Calculated properties

At the r²SCAN with spin-orbit coupling, by independent particles and with the shift to HSE06's gap, at long wavelengths level, Pb7ZnTi8O24 [No. 221] (gap: HSE06, wavelength: 589, thickness: 500) shows a n(0) (IPA, with SOC) of 2.65 and an independent-particle birefringence in the long-wavelength limit including SOC of 0.000.